Cs₂SnTe₃O₁₂ [#166], Mössbauer hyperfine parameters of 119Sn by r2SCAN → Sn isomer shift relative to CaSnO₃ or SnO₂ -0.08 mm/s, electric quadrupole splitting at the tin nucleus 0.22 mm/s, Sn-site Vzz -2.67 ×10²¹ V/m², Sn quadrupolar asymmetry parameter ηQ 0.00
NiAuSn [#62], Mössbauer hyperfine parameters of 119Sn by r2SCAN → Sn isomer shift relative to CaSnO₃ or SnO₂ 1.77 mm/s, electric quadrupole splitting at the tin nucleus 1.61 mm/s, Sn-site Vzz -17.1 ×10²¹ V/m², Sn quadrupolar asymmetry parameter ηQ 0.92
V₁₂Al₃Sn [#47], Mössbauer hyperfine parameters of 119Sn by r2SCAN → Sn isomer shift relative to CaSnO₃ or SnO₂ 1.49 mm/s, electric quadrupole splitting at the tin nucleus -0.19 mm/s, Sn-site Vzz 2.21 ×10²¹ V/m², Sn quadrupolar asymmetry parameter ηQ 0.37
RbK₂Sn₂Cl₇ [#44], Mössbauer hyperfine parameters of 119Sn by r²SCAN+rVV10 → Sn isomer shift relative to CaSnO₃ or SnO₂ 3.82 mm/s, electric quadrupole splitting at the tin nucleus 1.07 mm/s, Sn-site Vzz -12.7 ×10²¹ V/m², Sn quadrupolar asymmetry parameter ηQ 0.34